According to r²SCAN+rVV10, BaYCuTe$_2$S in Cmcm has a mean Bader basin volume (Ba) of 26.9 Å³, a mean Bader basin volume (Y) of 15.3 Å³, a mean Bader basin volume (Cu) of 15.1 Å³, a mean Bader basin volume (Te) of 40.4 Å³ and a mean Bader basin volume (S) of 27.4 Å³.
According to r2SCAN meta-GGA, TaRu$_3$ in Pm$\bar{3}$m has a mean Bader basin volume (Ta) of 12.2 Å³ and a mean Bader basin volume (Ru) of 15.3 Å³.
At the r2SCAN meta-GGA level, Au$_6$Ga$_2$Sb in C2/m shows a mean Bader basin volume (Au) of 21.0 Å³, a mean Bader basin volume (Ga) of 13.2 Å³ and a mean Bader basin volume (Sb) of 22.0 Å³.
According to r2SCAN meta-GGA, KCO2N5 in P21/c has a mean Bader basin volume (K) of 20.9 Å³, a mean Bader basin volume (C) of 6.4 Å³, a mean Bader basin volume (O) of 16.7 Å³ and a mean Bader basin volume (N) of 12.9 Å³.